| crystal | space group | theory | remark | result |
|---|---|---|---|---|
| Zn<sub>11</sub>ZrMo<sub>12</sub>O<sub>48</sub> | C2 | r2SCANh | - | maximum local magnetic moment 0.42 μ_B; saturation magnetic polarisation J<sub>s</sub> 0.03 T |
| CrCd<sub>4</sub>In<sub>7</sub>Sn<sub>4</sub>As<sub>16</sub> | I-4 | r2SCAN+rVV10 | the magnetic order is undecided | maximum local magnetic moment 3.05 μ_B; saturation magnetic polarisation J<sub>s</sub> 0.04 T; Fermi-level spin polarization magnitude 100 %; energy of the lowest non-ferromagnetic order relative to the ferromagnetic state 2 meV per magnetic atom |
| Ca<sub>5</sub>Pb<sub>2</sub>SbBr<sub>16</sub> | P1 | HSEsol | the magnetic order is undecided | maximum local magnetic moment 0.37 μ_B; saturation magnetic polarisation J<sub>s</sub> 0.01 T; energy of the lowest non-ferromagnetic order relative to the ferromagnetic state 0.0 meV per magnetic atom |
| double perovskite CaMnTi<sub>2</sub>O<sub>6</sub> | P4<sub>2</sub>mc | r2SCAN+U | - | maximum local magnetic moment 4.21 μ_B; saturation magnetic polarisation J<sub>s</sub> 0.00 T; energy of the lowest non-ferromagnetic order relative to the ferromagnetic state -5 meV per magnetic atom |
| MnRuAs2 | Pmn21 | r2SCAN | - | maximum local magnetic moment 3.39 μ_B; saturation magnetic polarisation J<sub>s</sub> 0.59 T; Fermi-level spin polarization magnitude 68 %; energy of the lowest non-ferromagnetic order relative to the ferromagnetic state 98 meV per magnetic atom |
| Ba6Ca2Ru3TaO18 | P3m1 | r2SCAN | - | maximum local magnetic moment 1.45 μ_B; saturation magnetic polarisation J<sub>s</sub> 0.00 T; energy of the lowest non-ferromagnetic order relative to the ferromagnetic state -41 meV per magnetic atom |
| CrNi<sub>6</sub>Sn | P-6m2 | r2SCAN | - | maximum local magnetic moment 2.88 μ_B; saturation magnetic polarisation J<sub>s</sub> 0.09 T; Fermi-level spin polarization magnitude 29 %; energy of the lowest non-ferromagnetic order relative to the ferromagnetic state -21 meV per magnetic atom |
| LaMnSbO<sub>6</sub> | P312 | HSE06 | - | maximum local magnetic moment 2.62 μ_B; saturation magnetic polarisation J<sub>s</sub> 0.00 T; energy of the lowest non-ferromagnetic order relative to the ferromagnetic state -2 meV per magnetic atom |
| Ca<sub>24</sub>Co<sub>5</sub>InO<sub>36</sub> | P-3 | HSE06 | the magnetic order is undecided | maximum local magnetic moment 1.81 μ_B; saturation magnetic polarisation J<sub>s</sub> 0.06 T |
| K<sub>24</sub>Ag<sub>7</sub>MgF<sub>48</sub> | P-1 | r2SCAN | the magnetic order is undecided | maximum local magnetic moment 0.93 μ_B; saturation magnetic polarisation J<sub>s</sub> 0.12 T; Fermi-level spin polarization magnitude 100 %; energy of the lowest non-ferromagnetic order relative to the ferromagnetic state 0.0 meV per magnetic atom |
| NaRh2O4 | Pnma | r2SCAN | the magnetic order is undecided | maximum local magnetic moment 0.27 μ_B; saturation magnetic polarisation J<sub>s</sub> 0.16 T; Fermi-level spin polarization magnitude 44 %; energy of the lowest non-ferromagnetic order relative to the ferromagnetic state 2 meV per magnetic atom |
| Y<sub>15</sub>NiGe<sub>16</sub>O<sub>56</sub> | Cm | r2SCAN | - | maximum local magnetic moment 0.90 μ_B; saturation magnetic polarisation J<sub>s</sub> 0.01 T |